tetragonal NbWRu6Si4 (I4/mmm), pressurized to 6 GPa / DFT (PBEsol) (remark: without LO-TO splitting) / maximum zone-center phonon frequency (no LO-TO splitting) 433 cm^-1
rhombohedral Mg2HgZn2Te5 (R3m), pressurized to 0.5 GPa / HSE06 hybrid DFT (remark: without LO-TO splitting) / maximum zone-center phonon frequency (no LO-TO splitting) 288 cm^-1
tetragonal Zr2AgAl (P4/mmm) / DFT-LDA (remark: without LO-TO splitting) / maximum zone-center phonon frequency (no LO-TO splitting) 306 cm^-1
LiCdSBr (P3m1) / DFT-LDA (remark: without LO-TO splitting) / maximum zone-center phonon frequency (no LO-TO splitting) 403 cm^-1
trigonal In3PSb2 (P3m1) / r2SCAN meta-GGA (remark: without LO-TO splitting) / maximum zone-center phonon frequency (no LO-TO splitting) 312 cm^-1
rhombohedral C3H12GaN (R3m) / r²SCAN+D3(BJ) (remark: without LO-TO splitting) / maximum zone-center phonon frequency (no LO-TO splitting) 3136 cm^-1
CaAuSb (P63mc), +2.4% uniaxial strain along [1-100], other dimensions held / r2SCAN meta-GGA (remark: without LO-TO splitting) / maximum zone-center phonon frequency (no LO-TO splitting) 207 cm^-1
tetragonal CaScSe2 (P4/mmm) / DFT-LDA (remark: without LO-TO splitting) / maximum zone-center phonon frequency (no LO-TO splitting) 278 cm^-1
rhombohedral SrCdAsI (R-3m), under biaxial strain of +1% in the (0001) plane / HSE06+D3(BJ) (remark: without LO-TO splitting) / maximum zone-center phonon frequency (no LO-TO splitting) 189 cm^-1
monoclinic ordered Ba0.2Ca0.8Te (C2/m), under biaxial strain of -4.5% in the (001) plane / DFT (PBEsol) (remark: without LO-TO splitting) / maximum zone-center phonon frequency (no LO-TO splitting) 218 cm^-1
cubic Cs2KRhCl6 (Fm-3m) / r2SCAN meta-GGA (remark: without LO-TO splitting) / maximum zone-center phonon frequency (no LO-TO splitting) 320 cm^-1
1T-TiS2, under +3.38% shear between [11-20] and [1-100] / HSE06+D3(BJ) (remark: without LO-TO splitting) / maximum zone-center phonon frequency (no LO-TO splitting) 415 cm^-1
orthorhombic K3AgO2 (Ibam) / HSE06 hybrid DFT (remark: without LO-TO splitting) / maximum zone-center phonon frequency (no LO-TO splitting) 433 cm^-1
tetragonal ordered Mg0.25Hg0.75S (I-42m) / MACE-MPA-0 (machine-learned potential) (remark: without LO-TO splitting) / maximum zone-center phonon frequency (no LO-TO splitting) 303 cm^-1
V2Ga3 (C2/m), on the lattice of V2Al3 / HSE06 hybrid DFT (remark: without LO-TO splitting) / maximum zone-center phonon frequency (no LO-TO splitting) 302 cm^-1
orthorhombic RuGa2 (Fddd) / DFT (PBEsol) (remark: without LO-TO splitting) / maximum zone-center phonon frequency (no LO-TO splitting) 293 cm^-1
tetragonal Cu5Ni (P4/mmm) / SevenNet-0 (machine-learned potential) (remark: without LO-TO splitting) / maximum zone-center phonon frequency (no LO-TO splitting) 254 cm^-1
tetragonal LaHgAsO (P4/nmm) / DFT (PBEsol) (remark: without LO-TO splitting) / maximum zone-center phonon frequency (no LO-TO splitting) 373 cm^-1
La2AuCuGe2 (P-6m2) / PET-OMat-S (machine-learned potential) (remark: without LO-TO splitting) / maximum zone-center phonon frequency (no LO-TO splitting) 201 cm^-1
LaCoNiP2 (I-4m2) / PET-OMat-S (machine-learned potential) (remark: without LO-TO splitting) / maximum zone-center phonon frequency (no LO-TO splitting) 331 cm^-1
CuAlCOCl4 (P-1), +1% uniaxial strain along [100], other dimensions held / r²SCAN+D3(BJ) (remark: without LO-TO splitting) / maximum zone-center phonon frequency (no LO-TO splitting) 2167 cm^-1
monoclinic Ta5Cr (C2/m), -1% strain applied along the [001] axis / r2SCAN meta-GGA (remark: without LO-TO splitting) / maximum zone-center phonon frequency (no LO-TO splitting) 241 cm^-1
tetragonal Ti2MoNi (P4/mmm) / r2SCAN meta-GGA (remark: without LO-TO splitting) / maximum zone-center phonon frequency (no LO-TO splitting) 307 cm^-1
KInTe2 (I4/mcm) / DFT (PBEsol) (remark: without LO-TO splitting) / maximum zone-center phonon frequency (no LO-TO splitting) 184 cm^-1